Simulation summary

According to LC-ωPBE-D3(BJ)/SMD//B3LYP-D4, the aqueous cleavage of the Si-N bond of Si(NH2)2(OH)-NHSiH3 (a cluster model of silicon nitride) by F⁻ (3 further explicit waters, etchant at 1 mol/L, associative path) (remark: this method missed its lab check; ωB97M-V's Si-N barriers are far below those from measured etch rates) has an activation free energy at 25 °C (largest rise from the reactants or any earlier minimum) of 76.1 kJ/mol and a log10 of the Eyring rate constant per bond (s⁻¹) at 25 °C and 1 M etchant of -0.5.

According to ωB97M-V/C-PCM//B3LYP-D4, Si-Cl scission by OH⁻ (aq., SiH2(SiH3)-Cl cluster for post-halogen-etch Si) (1 M etchant, +3 explicit H2O, direct reaction, no adduct formed) (remark: this method missed its lab check; rough, as its top isn't a saddle) has an activation free energy at 25 °C (largest rise from the reactants or any earlier minimum) of 33.6 kJ/mol and a log10 of the Eyring rate constant per bond (s⁻¹) at 25 °C and 1 M etchant of 6.9.

At the ωB97M-V/C-PCM//B3LYP-D4 level, the aqueous cleavage of the Si-Ge bond of SiH(GeH3)2-GeH3 (a cluster model of SiGe) by water (3 further explicit waters, in pure water, associative path) (remark: this method missed its lab check; ωB97M-V's barriers for Ge and SiGe are far above those from measured etch rates) shows an activation free energy at 25 °C (largest rise from the reactants or any earlier minimum) of 132.9 kJ/mol and a log10(k_Eyring/s⁻¹) per bond at 25 °C in pure water of -10.5.

At the r2SCAN-D4/SMD//B3LYP-D4 level, Si-O cleavage by aqueous HF/HCl in a Si(OSiH3)2(OH)-OSiH3 cluster representing SiO2 (reactants plus 3 explicit H2O, preformed etchant complex conc. 1 M, associative mechanism) (remark: this method missed its lab check) shows an activation free energy at 25 °C (largest rise from the reactants or any earlier minimum) of 61.6 kJ/mol and a log10 of the pseudo-first-order Eyring rate constant per bond in s⁻¹ at 25 °C and 1 mol/L preassociated etchant of 2.0.

At the PBE0-D3(BJ)/SMD//B3LYP-D4 level, the aqueous cleavage of the Si-N bond of Si(NH2)3-NH2 (a cluster model of silicon nitride) by NH2OH (by its O) (microsolvated by 3 extra waters, 1 mol/L etchant, associative route, not the most favorable path found) (remark: this method missed its lab check; ωB97M-V's Si-N barriers are far below those from measured etch rates) shows an activation free energy at 25 °C (largest rise from the reactants or any earlier minimum) of 63.3 kJ/mol.

According to r2SCAN-D4/SMD//B3LYP-D4, the aqueous cleavage of the Ga-O bond of Ga(OH)2(H2O)-OSn(OH)3 (a cluster model of an oxide of In, Ga, Zn or Sn, such as IGZO or ITO) by F⁻ (pathway with the entering group first bound to the metal, at 1 M etchant with 3 more explicit waters) (remark: this method missed its lab check; the metal has fewer neighbors than in many solids, so may react far more easily than its film; the metal may hold too few waters; ωB97M-V's barriers on metals are below measured ones; forms with a further bridge, which can be much lower, were left out) has an activation free energy at 25 °C (largest rise from the reactants or any earlier minimum) of 23.8 kJ/mol and a log10 of the Eyring rate constant per bond (s⁻¹) at 25 °C and 1 M etchant of 8.6.

At the ωB97M-V/C-PCM//B3LYP-D4 level, aqueous-phase scission of the tin–oxygen bond in Sn(OH)3-OSn(OH)3 (a molecular model for SnO2) by HF (1 further explicit water, etchant at 1 mol/L, a path on which the metal first binds the new group) (remark: this method missed its lab check; the metal has fewer neighbors than in many solids, so may react far more easily than its film; the metal may hold too few waters; ωB97M-V's barriers on metals are below measured ones; forms with a further bridge, which can be much lower, were left out) shows an activation free energy at 25 °C (largest rise from the reactants or any earlier minimum) of 69.0 kJ/mol and a log10 of the Eyring rate constant per bond (s⁻¹) at 25 °C and 1 M etchant of 0.7.

At the PBE0-D3(BJ)/SMD//B3LYP-D4 level, the aqueous cleavage of the Si-N bond of Si(NH2)F2-N(SiH3)2 (a cluster model of silicon nitride) by HF2⁻ (3 further explicit waters, etchant at 1 mol/L, an alternative to the lowest path found, associative path) (remark: this method missed its lab check; ωB97M-V's Si-N barriers are far below those from measured etch rates) shows an activation free energy at 25 °C (largest rise from the reactants or any earlier minimum) of 68.3 kJ/mol.

According to ωB97M-V/C-PCM//B3LYP-D4, the aqueous cleavage of the Si-N bond of Si(NHSiH3)2F-NHSiH3 (a cluster model of silicon nitride) by HF with acetic acid (3 further explicit waters, etchant at 1 mol/L, its parts already together, an alternative to the lowest path found, associative path) (remark: this method missed its lab check; ωB97M-V's Si-N barriers are far below those from measured etch rates) has an activation free energy at 25 °C (largest rise from the reactants or any earlier minimum) of 54.3 kJ/mol.

According to PBE0-D3(BJ)/SMD//B3LYP-D4, the aqueous cleavage of the Si-H bond of SiH(SiH3)2-H (a cluster model of silicon) by OH⁻ with N(CH3)4⁺ (reactants plus 3 explicit H2O, preformed etchant complex conc. 1 M, associative mechanism) (remark: this method missed its lab check; rough, as its top isn't a saddle) has an activation free energy at 25 °C (largest rise from the reactants or any earlier minimum) of 69.0 kJ/mol and a log10 of the pseudo-first-order Eyring rate constant per bond in s⁻¹ at 25 °C and 1 mol/L preassociated etchant of 0.7.

At the ωB97M-V/C-PCM//B3LYP-D4 level, the aqueous cleavage of the Si-O bond of Si(CH3)3-OSiH3 (a cluster model of a low-k organosilicate) by HF2⁻ with NH4⁺ (3 further explicit waters, etchant at 1 mol/L, its parts already together, direct path with no adduct) (remark: this method missed its lab check) shows an activation free energy at 25 °C (largest rise from the reactants or any earlier minimum) of 87.7 kJ/mol and a log10 of the pseudo-first-order Eyring rate constant per bond in s⁻¹ at 25 °C and 1 mol/L preassociated etchant of -2.6.

At the PBE0-D3(BJ)/SMD//B3LYP-D4 level, aqueous Si–N bond cleavage in Si(NH2)2F-NHSiH3 (Si3N4 cluster model) by H2O with the assistance of HF (microsolvated by 3 extra waters, 1 mol/L etchant, associative route, not the most favorable path found) (remark: this method missed its lab check; ωB97M-V's Si-N barriers are far below those from measured etch rates) shows an activation free energy at 25 °C (largest rise from the reactants or any earlier minimum) of 32.9 kJ/mol.

At the ωB97M-V/C-PCM//B3LYP-D4 level, Si–O bond cleavage by aqueous HF2⁻ in the low-k organosilicate cluster model Si(CH3)3-OSiH3 (1 M etchant, 3 more waters treated explicitly, direct channel with no intermediate adduct, distinct from the lowest-lying path found) (remark: this method missed its lab check) shows an activation free energy at 25 °C (largest rise from the reactants or any earlier minimum) of 97.9 kJ/mol.

At the ωB97M-V/C-PCM//B3LYP-D4 level, the aqueous cleavage of the Si-N bond of Si(NHSiH3)2(OH)-NHSiH3 (a cluster model of silicon nitride) by OH⁻ with N(CH3)4⁺ (3 further explicit waters, etchant at 1 mol/L, its parts already together, associative path) (remark: this method missed its lab check; ωB97M-V's Si-N barriers are far below those from measured etch rates) shows an activation free energy at 25 °C (largest rise from the reactants or any earlier minimum) of 63.3 kJ/mol and a log10 of the pseudo-first-order Eyring rate constant per bond in s⁻¹ at 25 °C and 1 mol/L preassociated etchant of 1.7.

At the ωB97M-V/C-PCM//B3LYP-D4 level, HF2⁻ attack on SiH2(OH)–OSiH3 (molecular model of HSQ) in water with cleavage of the Si–O bond (associative attack at 1 molar etchant, with 3 more water molecules included explicitly) (remark: this method missed its lab check) shows an activation free energy at 25 °C (largest rise from the reactants or any earlier minimum) of 43.9 kJ/mol and a log10 of the Eyring rate constant per bond (s⁻¹) at 25 °C and 1 M etchant of 5.1.

According to r2SCAN-D4/SMD//B3LYP-D4, the aqueous cleavage of the Si-Si bond of SiH2(OH)-SiH2PH2 (a cluster model of phosphorus-doped silicon) by HF2⁻ (microsolvated by 3 extra waters, 1 mol/L etchant, associative route, not the most favorable path found) (remark: this method missed its lab check) has an activation free energy at 25 °C (largest rise from the reactants or any earlier minimum) of 71.8 kJ/mol.